Computed values

Zr2GeSb3 (P-4m2) / r²SCAN / mean atomic volume: 22.7 Å³/atom
KS6Ta3 (P-62m, #189) / vdW-DF3-opt2 / mean atomic volume: 23.1 Å³/atom
Rb2O2 (Immm) / r²SCAN+rVV10 / mean atomic volume: 21.5 Å³/atom
HgPd2 (Cmmm, #65) / r²SCAN+rVV10 / mean atomic volume: 16.3 Å³/atom